First-principles data

Compound  Symmetry  System  Functional  Specific surface energy [J/m^2]
MoGaO$_{4}$(100) surface  I4$_{1}$md, tetragonal  -  r²SCAN+U+rVV10  0.97
Sc3ZnN  R-3c  (11-20) surface  r2SCAN  1.83
TiZr$_{2}$O$_{6}$(211) surface  Pbcn, orthorhombic  -  r2SCAN  1.29
V$_{4}$Zn$_{2}$O$_{9}$(10$\bar{4}$) surface  P$\bar{1}$, triclinic  -  r²SCAN+U+rVV10  1.27
Be8Sn7GeAs16  I-4  (114) surface  r2SCAN  0.87
Ba2Ga3Ge  Fmmm  (010) surface  r²SCAN+rVV10  1.02
RhLaTeO$_{6}$(10$\bar{1}$2) surface  P$\bar{3}$1c, trigonal  -  r2SCAN  1.19
SnLiTe$_{2}$(22$\bar{1}$) surface  C2/c, monoclinic  -  r2SCAN  0.28